DFT results

- Ru2Al3 (I4/mmm), dissolved Y, rich limits set by the pure elements or spontaneous vacancies, ignoring other compounds: r2SCAN meta-GGA (remark: this method missed its lab check; this route is in doubt) equilibrium activation energy of diffusion by Ru vacancies, from its most stable site (Ru-rich) 7.62 eV, equilibrium activation energy of diffusion by Al vacancies, from its most stable site (Ru-rich) 3.40 eV, equilibrium activation energy of diffusion by Ru vacancies, from its most stable site (Al-rich) 3.17 eV, equilibrium activation energy of diffusion by Al vacancies, from its most stable site (Al-rich) 5.33 eV
- RuSi (Pm-3m), dissolved In, rich limits set by the pure elements or spontaneous vacancies, ignoring other compounds: PBEsol on r²SCAN geometries (remark: the same calculation in r2SCAN missed its lab check; may not be converged with the cell's size; this route is in doubt) equilibrium activation energy of diffusion by Ru vacancies, from its most stable site (Ru-rich) 8.15 eV, equilibrium activation energy of diffusion by Ru vacancies, from its most stable site (Si-rich) 5.39 eV